CaLa2Te3 (P-3m1), +1.8% shear strain between [0001] and [1-100] / OFR2 / DOS within ~0.2 eV of E$_F$ 0.466 states/eV per atom / total energy per atom referenced to zero strain 1.450 meV atom⁻¹ / tangential stress 0.812 GPa